{"compound": "zinc-blende AlSb", "system": "Ru-for-Al substitution (Ru_Al)", "method": "HSE06 hybrid DFT", "nearest-neighbour distance dNN of Ru (neighbour: Sb), charge -1 [Å]": 2.57, "Ru displacement from the ideal lattice site, charge state -1 [Å]": 0.02, "nearest-neighbour distance dNN of Ru (neighbour: Sb), charge -2 [Å]": 2.60, "Ru displacement from the ideal lattice site, charge state -2 [Å]": 0.03}
{"compound": "zinc-blende GaSb", "system": "Ru-for-Ga substitution (Ru_Ga)", "method": "DD-RSH-CAM", "nearest-neighbour distance dNN of Ru (neighbour: Sb), charge +1 [Å]": 2.53, "Ru displacement from the ideal lattice site, charge state +1 [Å]": 0.14, "nearest-neighbour distance dNN of Ru (neighbour: Sb), charge 0 [Å]": 2.54, "Ru displacement from the ideal lattice site, charge state 0 [Å]": 0.03, "nearest-neighbour distance dNN of Ru (neighbour: Sb), charge -1 [Å]": 2.50, "Ru displacement from the ideal lattice site, charge state -1 [Å]": 0.31}